First-principles data

When Ir-site Co in trigonal Mg3Y3Ir2Al (P31m) (site fraction 1/6) is calculated with PET-OMat-S (machine-learned potential), the substitution energy E_sub is 1.77 eV.
We ran r²SCAN+rVV10 on Ga-site Zn (10-fold site) in cubic ScFeGa3 (Pm-3m) (site fraction 1/18) and found that its average DOS within approximately ±0.4 eV of the Fermi level is 0.482 states/eV per atom, its spin polarisation near the Fermi level is -27.11 %, its cell spin magnetic moment is 10.23 μ_B and its largest on-site spin moment is 2.054 μ_B.
When hexagonal CaYPt4Sn2(11-20) (P-6m2) (film thickness 6.8 Å) is calculated with rev-vdW-DF2, the work function φ is 4.12 eV.
We ran HISS on a neutral Ru-on-Cu antisite (site 3 of 3) in RuCu3Zn4 (P4/mmm) (32-atom cell) and found that its average DOS within approximately ±0.4 eV of the Fermi level is 0.261 states/eV per atom.
We ran r2SCAN on monoclinic La8As2PNS3 (C2/m) and found that its D_calc is 5.544 g/cm³, its average nearest-neighbor distance ⟨dNN⟩ is 2.844 Å, its cell length a is 14.52 Å, its cell parameter along the b axis is 8.448 Å, its unit-cell parameter c is 8.362 Å and its conventional unit-cell parameter β is 125.0 deg.
We ran rVV10 on rhombohedral Ta2CSb2 (R-3m) (remark: without LO-TO splitting) and found that its highest-frequency Γ mode without LO–TO splitting is 614 cm-1.
When Sc-site Zr (site 2 of 3) in monoclinic YSc2InN4 (C2/m) (site fraction 1/12) is calculated with r²SCAN+D3(BJ), the calculated width of the largest electronic gap close to EF is 1.168 eV and the calculated highest occupied to lowest unoccupied eigenvalue gap is 0.000 eV.
When a neutral Ag vacancy (site 2 of 9) in monoclinic Ag9Cu3Sn4 (Pm) (32-atom supercell) is calculated with OFR2 (remark: doubtful: the k-mesh, or the interpolation on it, may be too coarse), the average DOS within approximately ±0.4 eV of the Fermi level is 0.306 states/eV per atom.
When a neutral La vacancy (14-fold site) in orthorhombic La3Pt2Pd2Ge4 (Immm) (33-atom supercell) is calculated with r2SCAN, the average outward displacement of the defect's nearest neighbors is -0.010 Å and the maximum change in position of a host atom is 0.075 Å.
We ran PBEsol on Na substituting for Si in C40 TaSi2 (P6422) (5.56% Na) and found that its average DOS within approximately ±0.4 eV of the Fermi level is 0.300 states/eV per atom.
When monoclinic ordered Hg0.2Zn0.8Se0.4S0.4Te0.2 (Pm) is calculated with HSE06 (remark: doubtful: it includes the strain energy of another functional's geometry), the mixing enthalpy with respect to R3m HgZn4Se4Te and R3m HgZn4S4Te is 5.802 meV/atom.
When a neutral C vacancy in monoclinic ScMnCo2C (P2/m) (30-atom supercell) is calculated with PBEsol, the average outward displacement of the defect's nearest neighbors is -0.083 Å and the maximum change in position of a host atom is 0.220 Å.
When orthorhombic TiCoP(001) (Pnma) (film thickness 13.5 Å) is calculated with HSE06, the average DOS within approximately ±0.2 eV of the Fermi level is 0.286 states/eV per atom.
We ran vdW-DF2 on monoclinic Ca2La3Ir2(110) (C2/m) (film thickness 11.2 Å) and found that its calculated E_gap is 0.00 eV.
When a neutral Cu vacancy (site 1 of 2) in monoclinic CaPd6Cu6 (C2/m) (26-atom cell, μi = μi(pure element)) is calculated with PBEsol, the E_form is 1.40 eV.
When Ti2Pd2Sn (R-3m) is calculated with PBEsol+DMFT, the largest long-lived d-shell local moment in the paramagnetic state is 0.509 μ_B, the maximum instantaneous local moment of a d shell is 1.706 μ_B and the effective mass enhancement is 1.468.